Formula	Symmetry	System	Method	Linear thermal expansion coefficient at 300 K from molecular dynamics with a DFT-corrected potential [ppm/°C]
B6 Nd1	Pm-3m	temperature: 1600	PET-OMat corrected by r2SCAN, by classical dynamics at 300 K	9.7